Simulation summary

- Sr9Ti8GeO27 (space group R-3): r2SCAN calculated band gap Eg 2.39 eV
- UV2O8 (space group C2/m): HSE06 calculated band gap Eg 3.39 eV
- Co2TaSn (space group Fm-3m): r2SCAN calculated band gap Eg 0.00 eV
- PbZrSi2O8 (space group I-4m2): HSE06 calculated band gap Eg 2.99 eV